MnSn4Te5(110) surface (No. 79), 20.7 Å thick; PET-OMat-S (machine-learned potential) (remark: not the ground state); surface energy: 0.18 J/m²
RhInBi (F-43m), (110) surface, 20.5 Å film; DFT-LDA (remark: doubtful: it includes the strain energy of another functional's geometry); surface energy: 0.93 J/m²
WRh3(100) surface (No. 59), 4.3 Å thick; SevenNet-l3i5 (machine-learned potential); surface energy: 1.79 J/m²
Ag3SeF2(010) surface (No. 71), 10.3 Å thick; r2SCAN meta-GGA; surface energy: 0.34 J/m²
monoclinic NiWO4(010) surface, 16.9 Å thick; vdW-DF (remark: not the ground state; doubtful: it includes the strain energy of another functional's geometry); surface energy: 0.92 J/m²
HgTlCl(100) surface (No. 129), 4.4 Å thick; r2SCAN+SOC; surface energy: 0.18 J/m²
La4YSe5 (I4/mmm), (110) surface, 11.9 Å film; DFT (PBEsol); surface energy: 0.58 J/m²
RhSbO4(010) surface (No. 14), 9.2 Å thick; r2SCAN meta-GGA; surface energy: 1.57 J/m²